DFT results

PBEsol ΔSCF on HSE06 geometries gives a Si atom (bonded to 1 O at 1.62 Å and 3 Si at 2.32 to 2.34 Å; bonded to the added O; 3.2 Å into the Si from the interface) at interstitial O (charge 0; 2.0 Å into the Si from the interface) in a stack of SiO2 layer on the (110) surface of silicon (remark: atoms' shifts narrowly missed their lab check; one small model of the interface; the frozen core made Si's shifts 12% too large in test molecules) a Si 2p core-level shift (CLS) referenced to the same atom in the defect-free cell of 0.64 eV, an initial-state contribution to the Si 2p core-level shift relative to the same atom without the defect of 0.36 eV and a Si 2p chemical shift due to final-state effects, relative to the same atom in the defect-free system of 0.28 eV.
r2SCAN predicts that Sc/V co-doped tetragonal ZrO2 (P42/nmc) with 6.25% Sc and 6.25% V on the cation sites (zero stress, one Zr28Sc2V2O64 special quasirandom structure (SQS)) (remark: the same calculation in r2SCAN+rVV10 missed its lab check) has an energy relative to the polar orthorhombic Pca2_1 phase of -15.9 meV per formula unit.
harmonic transition-state theory on r2SCAN+rVV10//rev-vdW-DF2 gives the elementary step HCOOH* → HCO* + OH* over Ru(10-15) in the presence of 5.9 preadsorbed C2H5 species per nm² (supercell area of 1.35 nm²) (remark: the same calculation in rev-vdW-DF2 missed its lab check on clean surfaces' barriers; the layer rearranges into a higher form than its reference, and a lower one may exist; the layer has a lower arrangement that the search missed; the barrier may be too high, as the path starts above the reactants' lowest state; the search may have missed a lower arrangement of the layer) a log₁₀ of the forward rate constant kf (s⁻¹) at 200 °C of 4.9, a log₁₀ of the forward rate constant kf (s⁻¹) at 300 °C of 6.2 and a log₁₀ of the forward rate constant kf (s⁻¹) at 400 °C of 7.0.
DD-PBE0 on HSE06 geometries predicts that an oxygen vacancy defect paired with strontium substituting for zirconium (Vac_O–Sr_Zr) in monoclinic ZrO2 (charge -1, spin 1/2, on the O site with 3 Zr at a mean 2.09 Å, about C1 symmetry, nucleus: Sr with 6 O at 2.29 to 2.53 Å, part of the defect, 3.78 Å from the atom with the most spin) (remark: the isotropic part lacks core polarization) has an isotropic hyperfine interaction constant A_iso for ⁸⁷Sr of -54.3 MHz and a dipolar hyperfine coupling constant T of ⁸⁷Sr (A∥ = a_iso + 2T) of -6.06 MHz.